Computed values

Q: What does r2SCAN+rVV10 give for a surface Mo atom (bonded to 10 Mo, and to 2 C of the adsorbate; level with the adsorbate-free surface's top heavy atom; one of 2 alike) beside intact adsorbed MgCp2 on clean Mo(110) surface (coverage = 0.89/nm2) (remark: partly dissociated, with a bond stretched by over 18%)?
A: The shortest Mo-Mo bond distance is 2.65 Å, the largest bond length d(Mo–Mo) is 3.19 Å and the Mo(surface)-C(adsorbate) bond distance is 2.30 Å.

Task: estimate the HSE06 result for Ta at an interstitial site in ordered Ga₀.₂₅Al₀.₇₅P [P4̄3m] (ordered alloy) (remark: a lower state may be missing; a charge may not be stable; this method missed its lab check).
Answer: minimum stable charge q_min -1 e

Q: What does HISS give for vanadium substituting for Al in rhombohedral perovskite LAO (overall spin moment 1 μB when the defect charge is +1, 2 μB when it is 0) (remark: this method missed its lab check)?
A: The (1+/0) level relative to the valence band maximum is 2.90 eV and the (1+/0) level's depth below the conduction band minimum is 3.26 eV.

Q: What does r2SCAN give for InAs (space group F-43m) doped with 5.6×10²⁰ cm⁻³ Ga occupying 3.12% of the In sublattice (neutral dopant repeated periodically, cell clamped at the dopant-free r2SCAN+rVV10 lattice, SO coupling ignored) (remark: not checked against measurements)?
A: The doped-to-undoped conduction band velocity ratio at the filling level for one electron per dopant, corrected for supercell band folding is 1, the Bloch spectral weight of the unfolded CB where EF would lie if each dopant donated one electron is 97 %, the Ga-projected weight of the conduction band at the EF expected for one electron per dopant is 2.0 % and the projection of the pristine host conduction band onto the atom the dopant replaces, at the Fermi energy assuming one electron per dopant is 2.0 %.

Task: estimate the r2SCAN result for a free-standing 0.84 nm diameter [001] nanowire of RhSi [Pnma] (26 atoms per repeat, as Rh13Si13, 300 K, current along the wire, by projection on atomic spheres) (remark: partly reconstructed from the ideal cut).
Answer: proportion of the total ballistic conductance G_bal on atoms with reduced coordination 80.0 %

Q: What does r2SCAN+rVV10 give for a bilayer of PtSSe (Se-Pt-S from the bottom) on PtSSe (S-Pt-Se from the bottom) in AbC AcB stacking (anion positions in capital letters, lowest atomic plane first) (remark: not checked against measurements)?
A: The spacing of the atomic planes bounding the van der Waals gap is 3.096 Å, the dipole potential step (upper vacuum relative to lower vacuum) is 75.3 mV, the interlayer shear mode (SM) frequency for rigid layers is 16.4 1/cm, the interlayer breathing mode of rigid layers is 25.4 1/cm, the change in average atomic-site electrostatic potential from the bottom layer to the top layer is 68.1 mV and the net number of electrons transferred per unit area from the lower layer to the upper layer is -2.42 ×10¹² cm⁻².

Task: estimate the G0W0@ωB97X-D3(BJ)//ωB97X-D3(BJ) result for gaseous TaEtCl2 (name: dichloro(ethyl)tantalum) (remark: not checked against measurements; a ground state's spin is unsure).
Answer: binding energy of occupied level 7 counted down from the HOMO, degenerate levels counted once 12.7 eV, binding energy of occupied level 8 counted down from the HOMO, degenerate levels counted once 13.0 eV, binding energy of occupied level 9 counted down from the HOMO, degenerate levels counted once 13.2 eV, binding energy of occupied level 10 counted down from the HOMO, degenerate levels counted once 14.1 eV, binding energy of occupied level 11 counted down from the HOMO, degenerate levels counted once 14.7 eV and binding energy of occupied level 12 counted down from the HOMO, degenerate levels counted once 15.4 eV

Q: What does harmonic transition-state theory on rev-vdW-DF2 give for the reaction Si₃H₈* → SiH₃SiHSiH₃* + H* on Si-terminated Mo₃Si(110) precovered with 3.7 PF₃ per nm² (surface cell area 1.35 nm²) (remark: this method missed its lab check on clean surfaces' barriers; the barrier may be too high, as the path starts above the reactants' lowest state; the layer rearranges into a higher form than its reference, and a lower one may exist)?
A: The log10 of the reactive sticking probability at 300 °C, assuming no blocking by the layer is -1.6.

Task: estimate the HSE06 at r2SCAN's lattice result for N on O's site next to N on O's site in α-quartz GeO2 [P3121] (charge +1, C1 symmetry, local vibrational mode: the highest of 5, mainly a stretch of N-N) (remark: its lab check passed, but had no case like this).
Answer: harmonic vibrational frequency 1219 1/cm

Q: What does HISS give for an O vacancy with 2 N in place of 2 O beside it near the interface of amorphous Al2O3 on monolayer MoS2 (1.5 Å into the amorphous Al2O3 from interface 1) (remark: one site in one model; includes a wider rearrangement of the stack; its depth differs with its charge; the same calculation in HSE06 missed its lab check)?
A: The CTL (+3/+1) referenced to the VBM of single-layer MoS₂ is 0.80 eV.

Task: estimate the HISS result for low-density amorphous InGaZnO₄ (5.53 g/cm³) with one O atom replaced by Cl (O site originally coordinated by two Ga at 1.81 and 1.90 Å and one In at 2.14 Å) (remark: a learned potential made the glass; not checked against measurements; one site in one model).
Answer: energy change on filling the oxygen vacancy from ½Cl₂ (charge 0 before and +1 after, Fermi level at the conduction band edge, negative if favourable) -1.76 eV and energy change on filling the oxygen vacancy from ½Cl₂ (charge +2 before and +1 after, Fermi level at the conduction band edge, negative if favourable) -1.97 eV

Q: What does r2SCAN give for an O atom (bonded to 1 In and 2 Ga; 3.98 Å from the defect) at interstitial H (charge -1; as a hydroxyl; nearest metals Ga at 2.4 Å, In at 2.6 Å, Ga at 2.7 Å, Ga at 2.8 Å and Ga at 3.1 Å) in amorphous oxide of In and Ga in the atomic ratio 1:2 (remark: not checked against measurements; a learned potential made the glass; metals trap two of the electrons, and in HSE06 such forms are almost never as stable as charge +1; includes a lasting rearrangement of the glass; without the cell's charged background, about 0.2 eV higher per unit of positive charge; with the core hole its sign may differ)?
A: The O 1s binding energy shift without final-state effects, relative to the O average in the defect-free film is 0.11 eV and the O 1s binding energy shift without final-state effects, relative to the same atom in the absence of the defect is -0.01 eV.